First-principles data

| formula | space group | case | method | remark | result |
|---|---|---|---|---|---|
| 4H-SiC | - | defect pair of interstitial nitrogen and a native carbon interstitial (N(i)–C(i)), 4H polytype, charge +1, Cs symmetry, local vibrational mode: the 2nd highest of 5 | DFT (r2SCAN) | - | harm. freq. 1403 cm-1; vibrational frequency in the harmonic approximation with the defect's C labelled as ¹³C rather than ¹²C 1379 cm-1; harmonic LVM frequency ω with ¹³C instead of ¹²C at one neighbour 1.34 Å from the defect C atom 1383 cm-1 |
| methylated amorphous SiO2 with 2.8 × 10¹⁴ Si-CH3/cm² and 1.4 × 10¹⁴ OH/cm² (SiOCH model) | - | reaction O-H* + CoCp2 → O-Co(C5H5)* + CpH (CoCp2 = bis(cyclopentadienyl)cobalt), cell footprint 1.45 nm², gas pressure set to 10 Pa | transition-state theory on HSE06-D3(BJ)//r2SCAN+rVV10 | r2SCAN+rVV10 missed its lab check on sticking probabilities; a spin crossing wasn't calculated; its electronic state is in doubt; one patch of a glass that a learned potential made; the slab may have a lower form | Arrhenius activation energy for reaction from the adsorbed state (250 °C) 1.05 eV; log10 of the forward rate constant from the adsorbed state (s⁻¹) at 250 °C 2.8; log10(k_−1/s⁻¹) for the reverse step at 250 °C 8.3; log10 γ (γ = reaction probability per collision) at 250 °C -8.3 |
| amorphous Ta2O5 with 4.7 OH/nm² | - | reaction OH* + aniline → NHPh* + H2O, cell footprint 1.27 nm², gas pressure set to 10 Pa | transition-state theory on HSE06-D3(BJ)//r2SCAN+rVV10 | r2SCAN+rVV10 missed its lab check on sticking probabilities; one patch of a glass that a learned potential made; the slab has a lower form | Arrhenius activation energy for reaction from the adsorbed state (250 °C) 1.33 eV; log10 of the forward rate constant from the adsorbed state (s⁻¹) at 250 °C -0.2; log10(k_−1/s⁻¹) for the reverse step at 250 °C 10.3; log10 γ (γ = reaction probability per collision) at 250 °C -3.9 |
| Al-terminated θ-CuAl2(001) surface with one Al atom at 4.7 Å depth replaced by Cu | - | - | rev-vdW-DF2 | this method missed its lab check on pure metals | energy to replace one aluminum atom with copper using the elemental solids as reservoirs 0.30 eV |
| monoclinic Hf0.5Zr0.5O2, space group P21/c, with Gd on 12.5% and Nb on 12.5% of cation sites | - | cell and ions relaxed to zero stress, single Hf12Zr12Gd4Nb4O64 SQS cell | hybrid DFT (HSE06) | not checked against measurements; 4f levels left out | calculated VBM–CBM gap (counting any defect levels) 4.49 eV |
| the gas-phase ion-pair formation e⁻ + AsF4 → AsF3⁺ + F⁻ + e⁻ | - | - | CCSD(T)//ωB97X-D3(BJ) | not checked against measurements | thermochemical threshold at 0 K 10.39 eV |
| elementary step RhH(PF3)2* → RhH(PF3)* + PF3* on RhAl(110) with mixed Al/Rh termination | - | - | rev-vdW-DF2 | this method missed its lab check; no saddle, as the path falls straight to the products | maximum energy along the proposed reaction path, relative to the adsorbed reactant 0.64 eV |
| an isolated pair of neutral Mg and Pt atoms | - | lowest electronic state found, head-on collision, by centre-of-mass energy | scalar-relativistic Hartree-Fock | not checked against measurements | minimum approach distance at an energy of 300 eV 0.784 Å; minimum approach distance at an energy of 1000 eV 0.553 Å; minimum approach distance at an energy of 3000 eV 0.3827 Å |
| amorphous indium gallium zinc oxide with an atomic ratio of In:Ga:Zn = 1:3:6 | - | O atom (bonded to 1 Ga and 3 Zn at 1.82 to 2.25 Å), defect-free, melt-quenched sample 2 | DFT (r2SCAN) | such values missed their lab check; a learned potential made the glass | nuclear quadrupole coupling constant C_Q of ¹⁷O 3.79 MHz; EFG tensor asymmetry 0.15 |
| amorphous Al2O3 with 7.2 F per nm² | - | Cl atom (bonded to Si, and to Al of the surface) of intact adsorbed SiMe3Cl, coverage 0.90 per nm² | r2SCAN ΔSCF on r2SCAN+rVV10 geometries | not checked against measurements; one small patch, and a learned potential made the glass; the surface is metastable, as it has a lower form | Cl 2p3/2 binding energy shift relative to Cl bonded to Si in gas-phase trimethylchlorosilane 1.18 eV; initial-state part of the Cl 2p3/2 shift (relative to Cl bonded to Si in gaseous SiMe3Cl) 2.18 eV; final-state (screening) part of the Cl 2p3/2 shift (relative to Cl bonded to Si in gaseous SiMe3Cl) -1.00 eV |
| a-InGaZnO4 | - | O atom (bonded to 1 Ga and 2 Zn; 2.11 Å from the defect) at interstitial H (charge +1; as a hydroxyl; nearest metals Zn at 2.5 Å, Zn at 2.5 Å, In at 2.6 Å, Zn at 2.7 Å and Ga at 3.1 Å) | DFT (r2SCAN) | not checked against measurements; a learned potential made the glass; includes a lasting rearrangement of the glass; without the cell's charged background, about 0.2 eV higher per unit of positive charge; with the core hole its sign may differ | ΔEB(O 1s, initial state) with respect to the pristine-film O average -0.16 eV; change in the atom's initial-state O 1s binding energy on introducing the defect 0.02 eV |
| dissociation of adsorbed SiH3 into adsorbed SiH2 and H on Ir(111) | - | - | optB88-vdW//rev-vdW-DF2 | not checked against measurements | ΔEr (each adsorbed species calculated separately) -0.97 eV |
| CoCp2 adsorbed on bare Si(100), with buckled dimers (p(2×2)) | - | coverage 0.85 per nm², intact | r2SCAN+rVV10 | partly dissociated, with a bond stretched by over 18% | Bader net charge on the adsorbed molecule or its fragments -0.64 e; change in vacuum level on adsorption -0.96 eV; adsorbate magnetic moment, Hirshfeld spin analysis, magnitude 1.01 Bohr magnetons |
| HCl on the 0.25 ML hcp-O (2×2) precovered Ru(0001) surface | - | 0.99 intact molecules per nm² | r2SCAN+rVV10 | at best metastable, as a reacted form is lower in r2SCAN+rVV10 | shortest adsorbate–surface Cl–Ru distance 2.56 Å; closest H···O hydrogen-bonding contact, adsorbate Cl-H as donor 1.92 Å; largest adsorption-induced change in Cl-H bond length 0.037 Å |
| orthorhombic PtCaSb | Pnma | relaxed using the r2SCAN functional, b the shortest axis and c the longest | DFT (r2SCAN) | - | average carrier speed at the Fermi level 5.96 ×10⁵ m/s |
| amorphous SiO2 with one OH group to six Si (modelled as Si36O75H6) | - | one Ar atom, at one cell's lowest site, centred 3.38 Å from the nearest atom of the undisturbed glass, closest contact Ar to O 3.40 Å, at rest | r2SCAN+rVV10 | the glass is a bond-switching model | highest harmonic eigenfrequency of the guest with the glass immobilised 60 cm-1; guest harm. vib. freq. (2nd highest, glass fixed) 50 cm-1; 3rd highest harmonic vibrational wavenumber of the guest in the rigid glass 20 cm-1 |
| pristine Mo(110) | - | reaction Mo(CO)6 → Mo(CO)5* + CO* at a full inhibitor layer of 1-octanethiol (bound by OctSH → C8H17S* + ½ H2; 5.9 per nm²), less one molecule per cell,, cell footprint 1.54 nm², gas pressure set to 10 Pa | transition-state theory on r2SCAN+rVV10 | not checked against measurements; from a constrained structure, not a true saddle; the final products' energy is unknown; the reference layer relaxed to a lower form; the top may be a constrained point on the way into the layer; with estimated vibrations | log10 of the net turnover frequency in s⁻¹ at 150 °C, neglecting competing reactions -43.9; log10 of the net turnover frequency in s⁻¹ at 250 °C, neglecting competing reactions -35.6; log10 of the net turnover frequency in s⁻¹ at 350 °C, neglecting competing reactions -29.9 |
| decomposition of adsorbed Al(CH3CH(CH3)O)Cl to adsorbed AlCl and CH3CH(CH3)O on the aluminum-terminated (110) surface of γ-TiAl | - | - | RPBE//rev-vdW-DF2 | - | reaction barrier measured from the adsorbed reactant 0.76 eV |
| zb-AlN:Si with Si on 18.8% of cation sites and compensating cation vacancies on 6.25% | - | cell and ions relaxed to zero stress, single Al36Si9N48 SQS cell | DFT (r2SCAN) | the same calculation in HSE06 missed its lab check | calculated VBM–CBM gap (counting any defect levels) 2.60 eV |
| interstitial H in amorphous In-Zn oxide (In:Zn = 1:1) | - | - | HISS | a learned potential made the glass; the activation energy is too high, to judge by measurements | sample-to-sample standard deviation of the long-range migration barrier out of the deepest site, charge state +1 0.10 eV |
| an isolated pair of neutral V and Y atoms | - | lowest electronic state found, relative to the separate atoms | scalar-relativistic r2SCAN | not checked against measurements; r2SCAN's free V atom has a configuration that isn't the lowest in CCSD(T) | interaction energy at a separation of 1.5 Å 9.270 eV; interaction energy at a separation of 1.6 Å 4.883 eV; interaction energy at a separation of 1.8 Å 0.785 eV; interaction energy at a separation of 2 Å -0.697 eV; interaction energy at a separation of 2.2 Å -1.210 eV |
| R3m-phase InGaZnO4 doped on the O site at H/(H + O) = 6.25 at.% (3.1×10²¹ H atoms/cm³) | - | crystal with Ga and Zn in separate layers, periodic array of neutral dopants, site beside 1 Ga and 3 Zn, at the undoped r2SCAN lattice, no spin-orbit coupling | DFT (r2SCAN) | not checked against measurements | free-electron-to-donor ratio n/ND 1 |
| cyclo[CH2CH2CH2CHCH]* on Si/Ti-terminated Ti5Si3(0001) | - | - | detailed balance with unit sticking on rev-vdW-DF2 | this method missed its lab check on binding energies; the program warned about an electronic state | common logarithm of the desorption rate coefficient k_des in s⁻¹ at 200 °C -3.1; common logarithm of the desorption rate coefficient k_des in s⁻¹ at 300 °C 0.5; common logarithm of the desorption rate coefficient k_des in s⁻¹ at 400 °C 3.1 |
| wurtzite AlN with Ca on 16.7% of the cation sites and Ti on 16.7% of the cation sites | - | (0001) film at -3% biaxial strain, one quasi-random Al32Ca8Ti8N48 cell | DFT-PBEsol | not checked against measurements | clamped static relative permittivity perpendicular to the c axis 10.58; ε33^S (static) 12.73 |